Relaxed structures from a DFT study of interstitial Li at the 90° Shockley partial in C (Fd-3m)

They can include metastable forms and reference structures, such as a clean host or a free molecule. Learned potentials proposed many of the starting structures, and made any amorphous part.

The defect in the dipole's cell (C576Li, charge +1), relaxed in r2SCAN:
577
Lattice="12.3639 -12.4029 0.0097 13.8274 12.4029 -0.0127 0 0 10.0687" pbc="T T T"
C 12.923 -10.569 0.015
C 14.335 -10.037 0.017
C 9.912 -8.522 0.012
C 14.276 -8.493 0.012
C 11.363 -7.992 0.012
C 15.7 -7.961 0.009
C 6.922 -6.457 0.011
C 11.339 -6.44 0.009
C 15.688 -6.435 0.008
C 12.798 -5.926 0.009
C 12.817 -4.381 0.008
C 17.146 -4.41 0.007
C 14.282 -3.876 0.007
C 18.595 -3.927 0.019
C 5.401 -3.847 0.003
C 9.896 -3.842 0.006
C 18.633 -2.396 0.028
C 22.833 -2.426 -0.001
C 9.958 -2.288 0.008
C 14.347 -2.334 0.006
C 2.36 -1.814 0.015
C 11.475 -1.79 0.007
C 15.815 -1.843 0
C 2.196 -0.247 0.032
C 11.626 -0.245 0.017
C 0.708 0.264 0.015
C 4.979 0.317 0.046
C 13.11 0.26 0.004
C 13.249 1.806 0.006
C 22.377 1.762 0.005
C 4.833 1.893 0.007
C 8.996 1.929 0.018
C 14.736 2.315 0.003
C 19.278 2.293 0.043
C 23.813 2.331 0.003
C 10.429 2.376 0.007
C 19.268 3.84 0.016
C 10.485 3.901 0.005
C 14.813 3.86 0.003
C 11.932 4.395 0.003
C 16.298 4.368 0.003
C 20.763 4.361 0.005
C 7.638 5.946 -0.002
C 11.955 5.926 0.003
C 16.317 5.924 0.002
C 9.08 6.435 0.011
C 13.401 6.44 0
C 17.788 6.446 0.003
C 9.078 7.943 0.024
C 13.384 7.981 -0.002
C 17.767 8.011 -0.002
C 10.505 8.458 -0.003
C 14.822 8.506 -0.002
C 14.758 10.052 -0.003
C 11.86 10.54 -0.011
C 20.085 -1.944 0.117
C 8.774 0.447 0.174
C 20.458 -0.483 0.438
C 7.272 0.458 0.843
C 21.915 -0.456 1.09
C 6.945 1.944 1.139
C 7.662 -3.813 1.234
C 7.673 -2.232 1.204
C 9.262 -1.74 1.25
C 18.07 -0.337 1.248
C 15.276 0.24 1.25
C 24.744 0.244 1.248
C 8.326 2.475 1.249
C 5.481 4.458 1.231
C 10.751 -10.588 1.269
C 12.176 -10.051 1.272
C 12.107 -8.505 1.27
C 16.424 -8.47 1.261
C 9.15 -8.024 1.27
C 13.544 -7.982 1.27
C 9.129 -6.448 1.265
C 13.524 -6.44 1.268
C 17.841 -6.44 1.255
C 19.285 -5.957 1.265
C 6.179 -5.936 1.271
C 10.603 -5.925 1.268
C 14.97 -5.926 1.266
C 19.292 -4.458 1.277
C 10.617 -4.365 1.267
C 14.99 -4.393 1.266
C 6.17 -4.346 1.26
C 20.724 -3.974 1.315
C 12.101 -3.861 1.268
C 16.442 -3.897 1.265
C 16.498 -2.361 1.263
C 3.13 -2.32 1.275
C 12.168 -2.315 1.269
C 22.127 -1.954 1.263
C 17.949 -1.89 1.272
C 4.589 -1.761 1.283
C 13.657 -1.81 1.265
C 13.787 -0.264 1.26
C 4.436 -0.199 1.343
C 9.514 -0.19 1.312
C 2.891 0.293 1.304
C 10.971 0.282 1.284
C 19.924 1.717 1.345
C 11.099 1.831 1.27
C 15.433 1.786 1.259
C 2.712 1.855 1.268
C 21.546 2.226 1.27
C 12.563 2.329 1.266
C 16.96 2.286 1.266
C 4.1 2.403 1.259
C 17.026 3.843 1.263
C 21.497 3.824 1.262
C 12.635 3.871 1.263
C 8.346 3.96 1.258
C 18.526 4.348 1.278
C 9.785 4.425 1.263
C 14.101 4.38 1.262
C 9.8 5.935 1.268
C 14.125 5.925 1.26
C 18.532 5.929 1.265
C 11.238 6.439 1.262
C 15.585 6.443 1.26
C 11.226 7.964 1.261
C 15.566 7.995 1.258
C 12.65 8.491 1.257
C 17.02 8.528 1.258
C 12.593 10.032 1.251
C 14.004 10.566 1.254
C 13.856 12.137 1.254
C 20.725 -2.481 1.355
C 19.57 0.147 1.497
C 7.37 -0.158 2.317
C 22.497 0.197 2.443
C 6.205 2.47 2.435
C 12.926 -10.568 2.531
C 14.337 -10.035 2.534
C 9.907 -8.527 2.527
C 14.276 -8.494 2.528
C 11.361 -7.995 2.527
C 15.7 -7.968 2.525
C 6.919 -6.462 2.528
C 11.338 -6.442 2.526
C 15.686 -6.443 2.524
C 8.392 -5.923 2.521
C 12.798 -5.927 2.526
C 17.123 -5.94 2.518
C 12.818 -4.382 2.525
C 17.136 -4.429 2.524
C 8.395 -4.339 2.512
C 18.576 -3.965 2.528
C 14.283 -3.875 2.524
C 5.433 -3.817 2.524
C 9.89 -3.836 2.526
C 18.594 -2.481 2.54
C 22.831 -2.41 2.528
C 9.942 -2.278 2.531
C 14.35 -2.333 2.522
C 5.39 -2.219 2.515
C 2.352 -1.816 2.528
C 11.469 -1.786 2.533
C 15.814 -1.836 2.519
C 7.02 -1.698 2.451
C 15.937 -0.287 2.507
C 24.041 -0.296 2.481
C 2.19 -0.246 2.538
C 11.619 -0.243 2.548
C 17.397 0.188 2.484
C 0.712 0.264 2.521
C 13.113 0.261 2.533
C 17.654 1.739 2.537
C 13.252 1.806 2.525
C 22.341 1.761 2.503
C 4.808 1.942 2.526
C 8.965 1.878 2.517
C 14.741 2.313 2.522
C 23.8 2.321 2.51
C 10.415 2.353 2.525
C 10.477 3.891 2.522
C 14.816 3.86 2.52
C 6.202 3.966 2.472
C 11.929 4.388 2.521
C 16.302 4.368 2.521
C 20.757 4.35 2.526
C 7.632 4.454 2.509
C 11.953 5.922 2.52
C 16.32 5.928 2.518
C 7.639 5.953 2.52
C 9.082 6.435 2.531
C 13.399 6.438 2.518
C 17.795 6.452 2.521
C 9.081 7.939 2.546
C 13.383 7.98 2.516
C 17.778 8.028 2.515
C 10.502 8.464 2.525
C 14.819 8.504 2.515
C 14.754 10.05 2.513
C 11.854 10.544 2.507
C 19.977 -1.951 2.649
C 8.821 0.318 2.554
C 19.25 2.237 2.586
C 19.262 3.818 2.553
C 5.029 0.446 2.697
C 19.647 -0.464 2.954
C 6.52 0.453 3.376
C 18.141 -0.451 3.618
C 21.948 -0.321 3.738
C 6.848 1.933 3.671
C 10.742 -10.59 3.782
C 12.172 -10.054 3.787
C 12.105 -8.507 3.787
C 16.423 -8.464 3.788
C 9.159 -8.009 3.786
C 13.542 -7.983 3.787
C 9.136 -6.443 3.781
C 13.523 -6.442 3.785
C 17.843 -6.439 3.775
C 19.285 -5.95 3.788
C 6.178 -5.939 3.786
C 10.605 -5.922 3.783
C 14.968 -5.929 3.783
C 10.62 -4.365 3.783
C 14.987 -4.398 3.783
C 19.292 -4.448 3.797
C 6.169 -4.35 3.779
C 20.727 -3.961 3.819
C 12.104 -3.861 3.783
C 16.435 -3.905 3.781
C 7.657 -3.815 3.77
C 16.488 -2.381 3.781
C 3.12 -2.33 3.781
C 12.173 -2.315 3.785
C 7.665 -2.229 3.752
C 17.922 -1.934 3.77
C 22.094 -1.896 3.778
C 4.558 -1.762 3.779
C 13.662 -1.809 3.782
C 9.223 -1.741 3.809
C 13.798 -0.263 3.784
C 4.287 -0.192 3.84
C 15.285 0.242 3.772
C 24.735 0.245 3.752
C 2.841 0.287 3.806
C 10.921 0.288 3.819
C 11.091 1.831 3.789
C 15.439 1.788 3.78
C 2.708 1.859 3.786
C 12.562 2.327 3.782
C 16.959 2.288 3.779
C 21.585 2.292 3.79
C 4.1 2.419 3.786
C 8.29 2.394 3.759
C 17.025 3.843 3.781
C 21.525 3.849 3.781
C 8.329 3.923 3.767
C 12.635 3.871 3.78
C 9.775 4.407 3.779
C 14.102 4.379 3.778
C 18.523 4.351 3.793
C 5.484 4.455 3.752
C 9.794 5.925 3.784
C 14.125 5.924 3.777
C 18.531 5.929 3.782
C 11.236 6.432 3.778
C 15.585 6.44 3.776
C 11.226 7.957 3.777
C 15.564 7.992 3.773
C 12.65 8.49 3.773
C 17.016 8.524 3.773
C 12.594 10.034 3.768
C 14.006 10.567 3.769
C 13.86 12.137 3.759
C 20.719 -2.455 3.853
C 9.368 -0.194 3.858
C 20.13 1.725 3.858
C 20.499 0.177 3.99
C 6.428 -0.177 4.83
C 12.924 -10.569 5.049
C 9.911 -8.523 5.046
C 14.277 -8.493 5.046
C 11.362 -7.992 5.046
C 15.7 -7.961 5.043
C 6.919 -6.462 5.046
C 11.339 -6.44 5.043
C 15.688 -6.435 5.042
C 8.394 -5.926 5.038
C 12.798 -5.925 5.043
C 17.129 -5.93 5.036
C 12.818 -4.38 5.043
C 17.146 -4.411 5.041
C 8.4 -4.348 5.028
C 14.284 -3.873 5.041
C 5.401 -3.847 5.038
C 9.896 -3.843 5.04
C 22.828 -2.423 5.033
C 5.342 -2.291 5.028
C 9.958 -2.288 5.042
C 14.353 -2.33 5.04
C 2.36 -1.814 5.049
C 11.476 -1.79 5.041
C 15.825 -1.835 5.033
C 6.796 -1.724 4.962
C 15.99 -0.292 5.004
C 24.089 -0.289 5.012
C 17.547 0.193 4.963
C 22.642 0.19 4.977
C 0.708 0.264 5.048
C 13.112 0.26 5.038
C 17.696 1.739 5.012
C 13.252 1.805 5.04
C 22.371 1.761 5.038
C 4.833 1.893 5.041
C 14.742 2.314 5.037
C 23.81 2.33 5.037
C 10.429 2.377 5.041
C 6.206 2.45 4.968
C 19.267 3.816 5.049
C 10.485 3.901 5.04
C 14.816 3.859 5.037
C 6.197 3.956 5.001
C 7.631 4.444 5.024
C 11.932 4.395 5.038
C 16.301 4.365 5.038
C 20.756 4.352 5.039
C 7.638 5.946 5.032
C 11.955 5.926 5.037
C 16.318 5.922 5.036
C 9.08 6.435 5.045
C 13.401 6.44 5.035
C 17.788 6.444 5.038
C 13.384 7.981 5.033
C 17.768 8.01 5.032
C 10.503 8.461 5.031
C 14.822 8.506 5.032
C 14.758 10.052 5.031
C 11.857 10.542 5.023
C 14.335 -10.037 5.051
C 18.594 -3.927 5.053
C 18.631 -2.398 5.061
C 20.075 -1.936 5.149
C 2.196 -0.247 5.066
C 11.627 -0.245 5.052
C 4.98 0.317 5.08
C 8.996 1.929 5.052
C 19.257 2.231 5.066
C 9.077 7.944 5.058
C 8.774 0.447 5.208
C 20.405 -0.456 5.439
C 7.272 0.458 5.877
C 21.902 -0.448 6.12
C 7.673 -2.232 6.238
C 6.945 1.944 6.173
C 10.752 -10.587 6.301
C 12.177 -10.051 6.305
C 12.108 -8.505 6.304
C 16.424 -8.47 6.296
C 9.149 -8.025 6.303
C 13.544 -7.981 6.304
C 9.129 -6.449 6.299
C 13.524 -6.44 6.302
C 17.841 -6.44 6.289
C 19.285 -5.957 6.3
C 6.179 -5.937 6.303
C 10.603 -5.926 6.302
C 14.97 -5.925 6.3
C 19.292 -4.458 6.31
C 10.617 -4.365 6.301
C 14.991 -4.392 6.299
C 6.17 -4.346 6.293
C 20.723 -3.971 6.347
C 12.102 -3.861 6.302
C 16.443 -3.895 6.298
C 7.662 -3.813 6.268
C 16.503 -2.358 6.295
C 3.13 -2.321 6.309
C 12.169 -2.314 6.302
C 17.954 -1.883 6.302
C 22.12 -1.946 6.293
C 4.589 -1.761 6.317
C 13.659 -1.809 6.297
C 9.262 -1.74 6.284
C 13.794 -0.264 6.29
C 18.096 -0.322 6.264
C 9.514 -0.19 6.346
C 15.29 0.241 6.273
C 24.744 0.245 6.278
C 2.891 0.293 6.338
C 10.971 0.282 6.317
C 11.1 1.831 6.303
C 15.445 1.784 6.289
C 2.712 1.855 6.303
C 21.541 2.221 6.301
C 12.564 2.329 6.299
C 16.976 2.278 6.29
C 4.1 2.404 6.293
C 8.326 2.475 6.283
C 17.031 3.837 6.294
C 21.495 3.82 6.294
C 12.635 3.871 6.297
C 8.346 3.96 6.293
C 18.528 4.342 6.306
C 9.785 4.425 6.297
C 14.102 4.38 6.295
C 5.481 4.458 6.265
C 9.8 5.935 6.302
C 14.125 5.925 6.294
C 18.533 5.926 6.298
C 11.237 6.439 6.296
C 15.585 6.442 6.293
C 11.226 7.964 6.294
C 15.566 7.995 6.292
C 12.65 8.491 6.29
C 17.02 8.528 6.292
C 12.593 10.032 6.284
C 14.004 10.566 6.287
C 13.856 12.137 6.286
C 20.721 -2.476 6.382
C 4.436 -0.199 6.377
C 19.906 1.699 6.363
C 19.553 0.159 6.494
C 7.37 -0.158 7.351
C 8.395 -4.338 7.545
C 5.39 -2.219 7.549
C 7.02 -1.698 7.485
C 15.935 -0.287 7.535
C 24.046 -0.295 7.511
C 17.394 0.187 7.501
C 22.511 0.197 7.468
C 22.351 1.762 7.529
C 23.805 2.322 7.541
C 6.205 2.47 7.47
C 6.202 3.966 7.507
C 7.632 4.454 7.543
C 13.383 7.98 7.549
C 17.778 8.028 7.549
C 14.82 8.504 7.549
C 14.754 10.05 7.546
C 11.855 10.544 7.539
C 12.926 -10.568 7.564
C 14.337 -10.035 7.568
C 9.909 -8.526 7.559
C 14.277 -8.494 7.562
C 11.362 -7.994 7.561
C 15.7 -7.968 7.559
C 6.919 -6.461 7.561
C 11.339 -6.441 7.56
C 15.686 -6.442 7.558
C 8.392 -5.922 7.555
C 12.798 -5.926 7.56
C 17.123 -5.939 7.552
C 12.818 -4.381 7.559
C 17.136 -4.429 7.557
C 18.577 -3.965 7.561
C 14.283 -3.875 7.557
C 5.433 -3.817 7.557
C 9.891 -3.836 7.56
C 18.595 -2.481 7.569
C 22.831 -2.409 7.557
C 9.942 -2.278 7.565
C 14.35 -2.333 7.555
C 2.352 -1.816 7.562
C 11.469 -1.786 7.566
C 15.814 -1.836 7.55
C 2.19 -0.246 7.571
C 11.619 -0.243 7.58
C 0.713 0.264 7.554
C 8.821 0.318 7.588
C 13.114 0.261 7.563
C 17.653 1.739 7.573
C 13.252 1.806 7.556
C 4.808 1.942 7.56
C 8.965 1.878 7.551
C 19.256 2.244 7.606
C 14.742 2.313 7.55
C 10.415 2.353 7.559
C 19.264 3.822 7.582
C 10.477 3.891 7.556
C 14.816 3.86 7.552
C 11.929 4.388 7.555
C 16.302 4.367 7.552
C 20.759 4.352 7.557
C 11.953 5.922 7.554
C 16.321 5.927 7.551
C 7.639 5.953 7.554
C 9.082 6.435 7.565
C 13.399 6.438 7.552
C 17.795 6.452 7.553
C 9.081 7.94 7.578
C 10.503 8.465 7.557
C 19.981 -1.953 7.677
C 5.029 0.446 7.732
C 19.68 -0.468 7.949
C 6.52 0.453 8.41
C 18.1 -0.472 8.63
C 6.848 1.933 8.705
C 10.744 -10.59 8.815
C 12.173 -10.053 8.821
C 12.106 -8.506 8.821
C 16.423 -8.464 8.822
C 9.163 -8.005 8.82
C 13.543 -7.983 8.821
C 9.138 -6.44 8.815
C 13.523 -6.442 8.819
C 17.843 -6.439 8.809
C 19.285 -5.95 8.822
C 6.179 -5.937 8.819
C 10.606 -5.921 8.818
C 14.967 -5.93 8.817
C 10.62 -4.365 8.817
C 14.986 -4.399 8.817
C 19.293 -4.447 8.831
C 6.169 -4.349 8.813
C 12.104 -3.861 8.817
C 16.433 -3.907 8.815
C 7.658 -3.814 8.804
C 16.482 -2.385 8.814
C 3.12 -2.33 8.815
C 12.172 -2.316 8.818
C 7.665 -2.229 8.786
C 17.918 -1.942 8.8
C 22.103 -1.903 8.81
C 4.557 -1.762 8.813
C 13.66 -1.809 8.814
C 9.224 -1.74 8.843
C 13.793 -0.263 8.815
C 21.98 -0.328 8.764
C 15.272 0.241 8.8
C 24.739 0.245 8.785
C 2.841 0.287 8.84
C 11.09 1.831 8.822
C 15.428 1.789 8.811
C 2.708 1.859 8.82
C 12.562 2.327 8.815
C 16.943 2.294 8.808
C 21.606 2.303 8.818
C 4.1 2.419 8.82
C 8.29 2.394 8.793
C 17.021 3.848 8.813
C 8.329 3.923 8.802
C 12.634 3.871 8.813
C 21.533 3.858 8.813
C 9.775 4.407 8.813
C 14.101 4.379 8.811
C 18.521 4.356 8.823
C 5.484 4.455 8.786
C 9.794 5.926 8.818
C 14.125 5.924 8.81
C 18.53 5.931 8.815
C 11.236 6.431 8.812
C 15.584 6.44 8.81
C 11.226 7.957 8.81
C 15.564 7.992 8.807
C 12.651 8.49 8.807
C 17.016 8.524 8.807
C 12.595 10.034 8.802
C 14.007 10.567 8.803
C 13.862 12.137 8.793
C 20.729 -3.961 8.853
C 20.724 -2.456 8.885
C 4.287 -0.192 8.874
C 9.368 -0.194 8.892
C 10.922 0.288 8.852
C 20.165 1.763 8.857
C 20.57 0.16 8.971
Li 19.101 0.551 9.826
C 6.428 -0.177 9.865
C 6.796 -1.724 9.997
C 15.953 -0.3 10.044
C 24.097 -0.289 10.047
C 17.436 0.173 10.023
C 22.656 0.189 10.013
C 6.206 2.45 10.002
C 6.197 3.956 10.035
C 8.396 -5.924 10.072
C 17.129 -5.93 10.07
C 8.401 -4.347 10.062
C 5.342 -2.291 10.062
C 17.633 1.76 10.054
C 7.631 4.444 10.058
